First-principles data

[r2SCAN] orthorhombic Ge4Si3 (Imm2, no. 44), substitutional arsenic impurity at the silicon site (site 2 of 6), doped with 8.33% arsenic: lattice constant a = 3.952 Å, lattice constant b = 3.941 Å, lattice constant c = 39.00 Å, mean distance from the doped site to its 4 nearest neighbours = 2.498 Å, change in volume per atom = 0.672 %